{"compound": "hexagonal 4H-SiC(112̄0), initially bare, with F adsorbed at 3.7 per nm²", "system": "1.07 nm² slab cell", "method": "HSE06//r²SCAN+rVV10", "remark": "r2SCAN+rVV10 missed its lab check on level shifts", "highest occupied level of the slab's upper half (relative to vacuum) [eV]": -6.87, "lowest unoccupied level of the slab's upper half (relative to vacuum) [eV]": -5.16}
{"compound": "a-Al₂O₃ with surface OH (rearranged structure) after OH → Cl exchange at 3.6 sites/nm²", "system": "1.11 nm² slab cell", "method": "HSE06//r²SCAN+rVV10", "remark": "a rebuilt layer, which a real surface needn't reach; one patch of a glass that a learned potential made", "highest occupied level of the slab's upper half (relative to vacuum) [eV]": -8.45, "lowest unoccupied level of the slab's upper half (relative to vacuum) [eV]": -3.01}
{"compound": "GaN(0001), with three F for every four top Ga atoms, after replacing 2.9 N per nm² by 3 F each", "system": "1.05 nm² slab cell", "method": "HSE06//r²SCAN+rVV10", "remark": "a rebuilt layer, which a real surface needn't reach; the polar slab has an unscreened field", "highest occupied level of the slab's upper half (relative to vacuum) [eV]": -9.18, "lowest unoccupied level of the slab's upper half (relative to vacuum) [eV]": -5.08}
{"compound": "Ge(111), with one H on each top Ge atom, after replacing 0.8 H per nm² by Cl", "system": "1.25 nm² cell", "method": "HSE06//r²SCAN+rVV10", "remark": "r2SCAN+rVV10 missed its lab check on level shifts", "highest occupied level of the slab's upper half (relative to vacuum) [eV]": -5.01, "lowest unoccupied level of the slab's upper half (relative to vacuum) [eV]": -3.84}
{"compound": "diamond(111), with one H on each top C atom, after adsorbing 1.1 O per nm²", "system": "0.88 nm² slab cell", "method": "HSE06//r²SCAN+rVV10", "remark": "r2SCAN+rVV10 missed its lab check on level shifts", "highest occupied level of the slab's upper half (relative to vacuum) [eV]": -4.38, "lowest unoccupied level of the slab's upper half (relative to vacuum) [eV]": -0.59}
{"compound": "rearranged, initially bare monoclinic ZrO₂(001) surface at an adsorbed HCl coverage of 5.6 nm⁻²", "system": "1.07 nm² slab cell", "method": "r²SCAN+rVV10", "remark": "a rebuilt layer, which a real surface needn't reach", "highest occupied level of the slab's upper half (relative to vacuum) [eV]": -7.50, "lowest unoccupied level of the slab's upper half (relative to vacuum) [eV]": -3.65}
{"compound": "Si(111)-(2×2) with adatoms and rest atoms, originally bare, with an adsorbed HF density of 0.7 nm⁻²", "system": "1.53 nm² slab cell", "method": "r²SCAN+rVV10", "remark": "a rebuilt layer, which a real surface needn't reach; this method missed its lab check on level shifts", "highest occupied level of the slab's upper half (relative to vacuum) [eV]": -4.78, "lowest unoccupied level of the slab's upper half (relative to vacuum) [eV]": -4.49}
{"compound": "α-quartz SiO2(10-10) with 7.6 vicinal silanols per nm², after replacing 0.8 OH per nm² by Cl", "system": "1.31 nm² slab cell", "method": "r²SCAN+rVV10", "highest occupied level of the slab's upper half (relative to vacuum) [eV]": -8.29, "lowest unoccupied level of the slab's upper half (relative to vacuum) [eV]": -1.59}